DFT results

At the r2SCAN level, a Zn atom (bonded to 4 O; 2.01 Å from the defect) at an O vacancy (charge +2; the missing O was bonded to 2 Ga and 1 Zn; nearest metals Ga at 1.8 Å, Zn at 2.0 Å, Ga at 2.1 Å, Ga at 3.3 Å and Ga at 3.7 Å) in a-InGaZnO4 (low density, 5.53 g/cc) (remark: such values missed their lab check; a learned potential made the glass; the sign means little, as η is near 1) shows a ⁶⁷Zn quadrupolar coupling constant C_Q of 20.1 MHz and an EFG asymmetry parameter η of 0.94.